Simulation summary

Pb4S3Se2Sr in Immm / GW (G0W0@HSE06) / theoretical band-gap energy: 1.49 eV
GaY2Zn in P4/mmm / MACE-MPA-0 (machine-learned potential) / C44: 41.87 GPa / Poisson's ratio from the Hill-averaged bulk and shear moduli: 0.284 / polycrystalline P-wave velocity: 4.392 km/s / aggregate shear-wave velocity V_S: 2.413 km/s / θ_D^el: 281.8 K